Computed values

We ran transition-state theory on PBEsol on the isolated In adatom on Rh(111) at an A step (square microfacet) (remark: the same calculation in r2SCAN+rVV10 missed its lab check on barriers; the prefactor is assumed, and may be tenfold off) and found that its single-path rate of adatom descent at the step via atomic exchange at 25 °C is 0.0025 s⁻¹, its single-path rate of adatom descent at the step via atomic exchange at 100 °C is 2.2 s⁻¹, its single-path rate of adatom descent at the step via atomic exchange at 250 °C is 5200 s⁻¹ and its single-path rate of adatom descent at the step via atomic exchange at 400 °C is 380000 s⁻¹.

We ran B3LYP-D4/C-PCM on the third saddle point in the aqueous-phase reaction of HF₂⁻ with the Si-Si bond of Si(OH)₃-SiF₃ (Si cluster model) (3 further explicit waters, etchant at 1 mol/L, associative path; at this point: Si-O forms and 2 H transfers) and found that its Si–Si distance to the leaving group is 4.051 Å and its imaginary frequency (absolute value) is 1067 cm⁻¹.

We ran r²SCAN molecular dynamics on one impact of a neutral 5 eV H atom on single-layer WSe₂ (normal-incidence trajectory aimed 0.1 Å off the highest W, 1.84 Å from one top-layer Se and 1.87 Å from another, slab at 0 K, depths from the highest host atom, positive downward) (remark: one trajectory, not a mean) and found that its nearest-neighbor distance of the projectile at t = 12.1 fs is 1.23 Å, its nearest-neighbor distance of the projectile at t = 14.5 fs is 1.77 Å, its nearest-neighbor distance of the projectile at t = 16.7 fs is 1.90 Å, its nearest-neighbor distance of the projectile at t = 18.8 fs is 2.21 Å, its nearest-neighbor distance of the projectile at t = 20.9 fs is 2.63 Å and its nearest-neighbor distance of the projectile at t = 23 fs is 3.12 Å.

We ran rev-vdW-DF2 on an ordered monolayer of the phosphonic acid C18H39O3P (R-PO(OH)2 → RPO3H* + ½ H2, R = octadecyl) on bare (111)-oriented iridium surface (surface density 4.49 molecules per nm², 2 in each cell) (remark: a proton has passed between the heads, so the equation gives their average form) and found that its number of gauche defects in the tails is 0 per cell, its average number of bonds to the surface is 2 per molecule and its mean d(O_mol–Ir_surf) is 2.15 Å.

When a C atom (in C8H25HfN4; bonded to 3 H and N; one of 8 alike) of reacted Hf(NMe2)4 (split into C6H18HfN3 (on O) and C2H7N (with H from the slab, with no bond to the surface)) on (101̄0)-oriented AlN whose outermost Al atoms each carry one OH and whose outermost N atoms each carry one H (areal coverage of 1.08 per square nanometer) is calculated with r²SCAN ΔSCF on r²SCAN+rVV10 geometries (remark: not checked against measurements; the surface is metastable, as it has a lower form; other products may be lower), the C 1s binding-energy shift relative to gas-phase Hf(NMe2)4 (C bonded to 3 H and N), averaged over 8 atoms of this kind is -1.02 eV, the initial state contribution to the C 1s XPS shift relative to C bonded to 3 H and N in Hf(NMe2)4 vapour, mean of 8 such atoms is -0.18 eV and the final-state (screening) contribution to the C 1s core-level shift relative to C bonded to 3 H and N in gaseous Hf(NMe2)4, a mean over 8 such atoms is -0.84 eV.

We ran HSE06 ΔSCF on r²SCAN geometries on a Zn atom (neighbours O at 1.98, 1.98, 2.00 and 2.04 Å; nearest metal In at 3.10 Å; 2.34 Å from the defect) at interstitial H (charge +1; as a hydroxyl; nearest metals Zn at 2.3 Å, Zn at 2.3 Å, In at 2.5 Å, In at 2.6 Å and In at 2.7 Å) in amorphous ternary oxide containing indium and zinc in a mole ratio of 5 to 1 (remark: not checked against measurements; a learned potential made the glass; without the cell's charged background, about 0.2 eV higher per unit of positive charge) and found that its ΔE_B(Zn 2p) with respect to the pristine-film Zn average is 0.45 eV.

When a Cl atom (in ClF2; bonded to 2 F, and to O of the surface) of reacted ClF3 (split into ClF2 (on O) and F (on Hf)) on fluorinated m-HfO₂(001) with 7.6 bridging F/nm² (areal coverage of 0.95 per square nanometer) is calculated with r²SCAN ΔSCF on r²SCAN+rVV10 geometries (remark: not checked against measurements; one of several forms of this termination; the surface is metastable, as it has a lower form; other products may be lower; less sure, as electrons probably drifted into a level that the hole pulls down), the Cl 2p3/2 core-level shift with respect to Cl bound to 3 F atoms in gaseous ClF₃ is -2.57 eV and the final-state contribution to the Cl 2p3/2 core-level shift relative to Cl bonded to 3 F in gas-phase ClF₃ is -2.25 eV.

We ran rev-vdW-DF2 on r²SCAN+rVV10 geometries on the reaction Ta-O + CH3OH → Ta-OCH3 + H-O of one molecule with one Ta-O bond in Ta₂O₅ with an amorphous structure (local geometry of one site selected for a low transition state: Ta–O 1.9 Å, Ta–O–Ta 130°, 6 O nearest neighbours at the attacked Ta, 2 Ta at the leaving O) (remark: not checked against measurements; a learned potential made the glass; other bonds change too; the search is unsure in glasses with a metal) and found that its ΔE(free molecule + empty glass → pre-reaction complex) is 0.01 eV.

We ran rev-vdW-DF2//r²SCAN+rVV10 on TaF₅ adsorption on Si(100)-2×1 with a single Cl on each atom of every dimer (coverage 0.85 per nm², reacted: TaF5Cl (with Cl from the surface, on Si)) (remark: not checked against measurements; counts from the monomer, though the vapour can be largely dimers; other products may be lower) and found that its reactive adsorption energy relative to the gas-phase molecule (negative = exothermic) is -0.27 eV.

We ran ωB97M-V//ωB97X-D3(BJ) on the exchange reaction GeH₄(g) + BCl₃(g) → GeH₃Cl(g) + BHCl₂(g) (remark: not checked against measurements) and found that its 298 K activation enthalpy for the singlet channel measured from the separated-reactant asymptote is 106.1 kJ mol⁻¹.

When Mn_Zn in zincite (ZnO) (1 × 10^20 defects per cm^3, each with charge +1 and 4 unpaired electrons, no phonon scattering by free carriers) is calculated with HSE06 (partly with r²SCAN force constants) + T-matrix and Boltzmann transport (remark: the same calculation in r2SCAN missed its lab check on dopants that give free carriers; the defect's scattering is probably a little low; leaves out scattering by the defect's spin or reorientation; from a small supercell, whose images affect the defect strongly; the longest shear waves are probably too slow), the average phonon-defect scattering rate at 0.5 THz is 0.094 ns⁻¹ and the average phonon-defect scattering rate at 1 THz is 1.1 ns⁻¹.

When the aqueous cleavage of the Ti-N bond of Ti(NH2)3-NHTi(NH2)3 (a cluster model of a nitrogen-rich nitride of Ti) by HF with H3O⁺ (via initial addition of the incoming ligand to the metal, 1 M etchant as a preformed complex, 3 added explicit waters) is calculated with r²SCAN-D4/SMD//B3LYP-D4 (remark: this method missed its lab check; the change with temperature is unreliable; the metal has fewer neighbors than in many solids, so may react far more easily than its film; the metal may hold too few waters; ωB97M-V's barriers on metals are below measured ones; forms with a further bridge, which can be much lower, were left out), the common logarithm of the transition-state theory (TST) rate per bond per second with 1 molar pre-associated etchant at 80 °C is 6.3.

When K interstitial in a-Cu₅₀Ta₅₀ (relaxed from the largest voids, site-averaged) is calculated with PBEsol on r²SCAN geometries (remark: not checked against measurements; a learned potential made the glass), the formation energy in the K-rich limit (bulk K reference) is 4.24 eV and the E_sol at the saddle point of the easiest hop, referenced to bulk K is 5.67 eV.

When the removal of one surface atom as NbBr3(g) on initially bare Nb(110), after adsorbing 6.5 Br per nm² (0.92 nm² cell) is calculated with rev-vdW-DF2//r²SCAN+rVV10 (remark: not checked against measurements; an upper bound), the energy required for removal at the least strongly held site found, any ligands being taken from the surface is 8.46 eV.

We ran r2SCAN meta-GGA on the recoil ejection of MoF from the surface of monolayer of MoS₂ with S replaced by F at 8.6 per nm² (kick along the outward surface normal applied to MoF as a unit, bridging ligands included, 3 Mo-S, 2 Mo-F and 2 F-Mo surface bonds, Mo 1.90 Å beneath the topmost atom, 1.40 nm² supercell, T = 0 K) (remark: not checked against measurements) and found that its ΔE for removal of neutral MoF to infinity (all atoms frozen) is 9.60 eV.

When the reaction SiI3N(CH3)2* → N(CH3)2* + SiI3* on Si-terminated Mo5Si3(110) is calculated with optB88-vdW//rev-vdW-DF2 (remark: not checked against measurements), the reaction energy E_rxn, non-interacting separate adsorbates is -1.59 eV.

We ran r²SCAN+rVV10 + harmonic transition-state theory on rescaled r²SCAN geometries and vibrations on Bᵢ diffusion in Au [Fm3̄m] (remark: the same calculation in r2SCAN missed its lab check on diffusivities) and found that its log₁₀ D (D in m²/s) at 100 °C is -15.0, its log₁₀ D (D in m²/s) at 400 °C is -11.0, its log₁₀ D (D in m²/s) at 800 °C is -9.2, its Arrhenius activation energy E_a of diffusion at 400 °C is 0.65 eV and its log₁₀[D₀/(m² s⁻¹)] at 400 °C is -6.1.

When a bilayer of BiTeBr (Te-Bi-Br from the bottom) sliding from AbC AbC to AbC BcA stacking (sites lettered from the bottom, anions in capitals) is calculated with r²SCAN+rVV10 (remark: not checked against measurements), the magnitude of the electrostatic potential step across a lone BiTeBr layer on this lattice is 0.798 V, the electrostatic potential step change (top − bottom, in vacuum) is 24.2 mV, the switchable 2D sheet polarization (half the size of the change in dipole per area normal to the plane) is 0.107 pC/m, the interlayer binding energy per unit area in AbC AbC stacking is 13.15 meV/Å^2, the interlayer slip barrier from AbC AbC stacking is 21.20 meV per unit cell and the area-normalised sliding barrier from the AbC AbC stacking is 1.338 meV/Å^2.

We ran binary-encounter-Bethe (BEB) theory on G0W0 levels//ωB97X-D3(BJ) on gaseous Mo(CO)2(NO) (name: dicarbonyl(nitrosyl)molybdenum) (remark: not checked against measurements) and found that its total electron-impact ionization cross section Q_ion(8 eV) is 0.122 Å², its total electron-impact ionization cross section Q_ion(10 eV) is 0.953 Å², its total electron-impact ionization cross section Q_ion(12 eV) is 1.98 Å², its total electron-impact ionization cross section Q_ion(15 eV) is 3.30 Å², its total electron-impact ionization cross section Q_ion(20 eV) is 6.39 Å² and its total electron-impact ionization cross section Q_ion(30 eV) is 10.9 Å².

When a V_Ga-W_In pair in Ga1 In1 O4 Zn1 [P2/m] (cation-ordered structure, In site coordinated by 6 O, average distance 2.19 Å, total magnetic moment 2 μB for q = +2 and 1 μB for q = +1) is calculated with DD-r²SCAN + one-dimensional multiphonon theory with HSE06 coupling (remark: from an extrapolated curve; such values missed their lab check badly, and real capture can be far faster), the direct NMP hole capture cross section, 300 K, charge state +1 is 4.6e-18 cm².

When a F_C-C_Si pair in 4H-SiC (on h-site Si and k-site C, then h-site C and h-site Si after taking an electron, spin moment 1 μB for charge -2 and 0 μB for charge -3, metastable state at charge -3) is calculated with DD-r²SCAN (remark: one charge is never the lowest (negative U); such barriers missed their lab check, and real ones can be far lower), the E_b,n (classical, CC diagram, q = -2 before capture) is 0.05 eV and the Marcus barrier for electron capture in charge state -2 is 0.04 eV.

We ran HSE06 hybrid DFT on Nb-on-Hf substitutional defect near the amorphous HfO₂/amorphous SiO₂ heterointerface (interface 2, depth 0.2 Å into a-HfO₂, 7 oxygen neighbors) (remark: one site in one model; a metastable level; the glass itself may hold the carrier; not converged with the cell's size; this method missed its lab check; includes rebonding) and found that its unrelaxed trap level (-1 → -2, initial-state geometry) above the valence band top of amorphous HfO₂ is 5.85 eV, its structural relaxation energy after vertical charging, q = -1 to q = -2 is 1.11 eV, its unrelaxed trap level (-2 → -1, initial-state geometry) above the valence band top of amorphous HfO₂ is 3.65 eV, its structural relaxation energy after vertical charging, q = -2 to q = -1 is 1.09 eV and its total mass-weighted displacement, -1/-2 is 10.4 amu^½ Å.

When a Naᵢ-Al_Si pair in alpha-quartz SiO₂ [P3₂21] (charge -1, spin 1/2, about C1 symmetry, nucleus: Na with 6 O at 2.19 to 2.43 Å, part of the defect, 2.7 Å from the atom with the most spin) is calculated with HSE06 hybrid DFT (remark: this charge is never the stable one; the isotropic part lacks core polarization), the ²³Na Fermi contact term is 8.53 MHz and the axial component (A∥ − A_iso)/2 of the sodium-23 hyperfine tensor is 0.46 MHz.

When the reaction RuO(cymene)* → Ru(cymene)* + O* on Ru(10-11) (cymene: p-cymene) is calculated with optB88-vdW//rev-vdW-DF2 (remark: the same calculation in rev-vdW-DF2 missed its lab check; an adsorbate's ring lies on the surface, and has nearly left its metal), the activation energy from the adsorbed reactant is 0.37 eV.